DFT results

Ca3Pb (Pm-3m, cubic)
functional: WC
remark: doubtful: the average over energy may be far from the value at the Fermi level itself, and can even change the other way
N(E) within ~0.2 eV of E_F: 0.716 states/eV per atom
average v_F: 1.716 10⁵ m/s

TaHfSi2 (Pmmn, orthorhombic)
functional: revPBE
N(E) within ~0.2 eV of E_F: 0.410 states/eV per atom